First-principles data

Calculations on orthorhombic Mn₅RuN₂ (Cmmm) with r²SCAN (remark: the magnetic order is undecided) yield a net magnetic moment of 0.47 μB/atom.
With r²SCAN, we obtain for trigonal KSc₃Hf₂N₆ (P-3m1) (face: (0 1 4)) a share of the equilibrium shape on {014} of 69 %.
Calculations on trigonal TeSe₂ (P-3m1) with HSE06 yield a computed band gap of 0.33 eV.
With r²SCAN, we obtain for orthorhombic Nd₃InSe₆ (P2₁2₁2) a volume of 26.4 Å³/atom.